Computed values

With r²SCAN, we obtain for NbW5 [Cmmm] a CIE L* of 79, a CIELAB a* (+ red, − green) of 2, a colour coordinate b* of 3 and a chroma in the CIE L*a*b* colour space of 3.
With r²SCAN, we obtain for Sc4Rh2Ir [R-3m] a CIE L* of 76, a CIELAB a* (+ red, − green) of 6, a colour coordinate b* of 11 and a chroma in the CIE L*a*b* colour space of 13.
Calculations on LiPd [P-6m2] with r²SCAN yield a CIE L* of 81, a CIELAB a* (+ red, − green) of -1, a colour coordinate b* of 4 and a chroma in the CIE L*a*b* colour space of 4.
With r²SCAN, we obtain for Sr3Au3Sn2 [Cmcm] a CIE L* of 77, a CIELAB a* (+ red, − green) of 0.00, a colour coordinate b* of 5 and a chroma in the CIE L*a*b* colour space of 5.
With r²SCAN, we obtain for Hf5ZrZn4 [P4/mmm] a CIE L* of 79, a CIELAB a* (+ red, − green) of 0.00, a colour coordinate b* of 0.00 and a chroma in the CIE L*a*b* colour space of 0.00.
Calculations on BaCaAu4 [P6/mmm] with r²SCAN yield a CIE L* of 76, a CIELAB a* (+ red, − green) of -7, a colour coordinate b* of 8 and a chroma in the CIE L*a*b* colour space of 11.
With r²SCAN, we obtain for NiIrCu2 [C2/m] a CIE L* of 84, a CIELAB a* (+ red, − green) of 0.00, a colour coordinate b* of 3 and a chroma in the CIE L*a*b* colour space of 3.
With r²SCAN, we obtain for Sc4Ni3 [C2/m] a CIE L* of 75, a CIELAB a* (+ red, − green) of -1, a colour coordinate b* of 5 and a chroma in the CIE L*a*b* colour space of 5.
Calculations on SrCaCu [C2/m] with r²SCAN yield a CIE L* of 85, a CIELAB a* (+ red, − green) of -1, a colour coordinate b* of 12 and a chroma in the CIE L*a*b* colour space of 12.
With r2SCAN+rVV10, we obtain for PdIrSe4 [P2/m] a CIE L* of 79, a CIELAB a* (+ red, − green) of -1, a colour coordinate b* of 7 and a chroma in the CIE L*a*b* colour space of 7.
With r²SCAN, we obtain for PdPtCuGa [F-43m] a CIE L* of 79, a CIELAB a* (+ red, − green) of 1, a colour coordinate b* of 10 and a chroma in the CIE L*a*b* colour space of 10.
Calculations on Y2Au3In [Fmmm] with r²SCAN yield a CIE L* of 75, a CIELAB a* (+ red, − green) of -1, a colour coordinate b* of 7 and a chroma in the CIE L*a*b* colour space of 7.